Simulation summary

farringtonite-type Co3(PO4)2 in P21/c, neutral P vacancy, P-rich by r²SCAN+U => defect formation enthalpy ΔHf 11.94 eV
MgCd3Te4 in P-43m, neutral Mg vacancy, magnesium-rich environment by r²SCAN+rVV10 => defect formation enthalpy ΔHf 4.02 eV
Sr3MgGeN4 in Pnna, neutral Ge vacancy, Ge-rich by DFT-r2SCAN => defect formation enthalpy ΔHf 5.37 eV
MgAgAs-type ScAuSn, neutral Au vacancy, gold-rich environment by DFT-r2SCAN => defect formation enthalpy ΔHf 2.06 eV
RuIrO4 in Cmmm, neutral Ir vacancy, iridium-rich environment by DFT-r2SCAN => defect formation enthalpy ΔHf 4.01 eV
UPt3 in P63/mmc, neutral U vacancy, U-rich by DFT-r2SCAN => defect formation enthalpy ΔHf 4.88 eV
BiSb7Te12 in C2/m, neutral Te vacancy, site 8j at 0.03 0.38 0.35, Te-rich by r²SCAN+rVV10 => defect formation enthalpy ΔHf 1.57 eV
V3PN in Cmcm, neutral N vacancy, N-rich by DFT-r2SCAN => defect formation enthalpy ΔHf 2.02 eV
YRh2B2C in I4/mmm, neutral C vacancy, C-rich by DFT-r2SCAN => defect formation enthalpy ΔHf 0.17 eV
SrNi2P2 in I4/mmm, neutral Ni vacancy, nickel-rich environment by DFT-r2SCAN => defect formation enthalpy ΔHf 1.38 eV
wadeite-type Rb2SnSi3O9, neutral O vacancy, Wyckoff 12i, x = 0.03, y = 0.78, z = 0.61, oxygen-rich growth by DFT-r2SCAN => defect formation enthalpy ΔHf 5.37 eV
BaSr3Ti4O12 in I4mm, neutral Ti vacancy, titanium-rich environment by DFT-r2SCAN => defect formation enthalpy ΔHf 13.97 eV
SrBi6V4O20 in P-1, neutral O vacancy, site 2i at 0.33 0.91 0.9, O-rich by DFT-r2SCAN => defect formation enthalpy ΔHf 3.68 eV
δ-NbN, neutral Nb vacancy, niobium-rich environment by DFT-r2SCAN => defect formation enthalpy ΔHf -0.01 eV
Sr3Sn5S12 in Ia-3d, neutral Sn vacancy, Wyckoff 16a, (x, y, z) = (0, 0, 0), Sn-rich chemical potentials by r²SCAN+rVV10 => defect formation enthalpy ΔHf 1.81 eV
BaPtSb in P-6m2, neutral Pt vacancy, platinum-rich environment by r²SCAN+rVV10 => defect formation enthalpy ΔHf 1.10 eV
Y3Ru4Si12 in Cmce, neutral Si vacancy, Wyckoff position 8d at (0.29, 0, 0), in the Si-rich limit by DFT-r2SCAN => defect formation enthalpy ΔHf 0.92 eV
La4ZnGa3 in I4/mmm, neutral Zn vacancy, zinc-rich environment by DFT-r2SCAN => defect formation enthalpy ΔHf 0.78 eV
Y4Al2O9 in P21/c, neutral O vacancy, 4e site (0.32, 0.72, 0.38), under O-rich conditions by DFT-r2SCAN => defect formation enthalpy ΔHf 6.07 eV
Sc2In in P63/mmc, neutral In vacancy, indium-rich environment by DFT-r2SCAN => defect formation enthalpy ΔHf 2.64 eV
MgB9N in R-3m, neutral N vacancy, nitrogen-rich environment by DFT-r2SCAN => defect formation enthalpy ΔHf 6.32 eV
Sr3ScRhO6 in R-3c, neutral Rh vacancy, rhodium-rich environment by DFT-r2SCAN => defect formation enthalpy ΔHf 3.55 eV
AgCuAl2S4 in I-42m, neutral S vacancy, sulfur-rich environment by DFT-r2SCAN => defect formation enthalpy ΔHf 3.06 eV
Sc4O in Cmce, neutral O vacancy, O-rich by DFT-r2SCAN => defect formation enthalpy ΔHf 6.38 eV
TiSnO4 in Cm, neutral Sn vacancy, site 2a at 0.68 0 0.15, Sn-rich by DFT-r2SCAN => defect formation enthalpy ΔHf 9.62 eV
tetragonal Ba2CoSi2O7, neutral Ba vacancy, barium-rich environment by r²SCAN+U => defect formation enthalpy ΔHf 8.66 eV
rhombohedral BiAlO3, neutral Bi vacancy, bismuth-rich environment by DFT-r2SCAN => defect formation enthalpy ΔHf 6.54 eV
Rb2CdP2O7 in P21/c, neutral O vacancy, 4e site (0.24, 0.66, 0.18), under O-rich conditions by DFT-r2SCAN => defect formation enthalpy ΔHf 4.10 eV
orthorhombic perovskite YGaO3, neutral Y vacancy, yttrium-rich environment by DFT-r2SCAN => defect formation enthalpy ΔHf 13.66 eV
Zr5Sn3P in P63/mcm, neutral P vacancy, phosphorus-rich environment by DFT-r2SCAN => defect formation enthalpy ΔHf 2.34 eV
RbUO2(NO3)3 in R-3c, neutral N vacancy, nitrogen-rich environment by DFT-r2SCAN => defect formation enthalpy ΔHf 2.43 eV
Hf2S in P63/mmc, neutral S vacancy, sulfur-rich environment by DFT-r2SCAN => defect formation enthalpy ΔHf 4.63 eV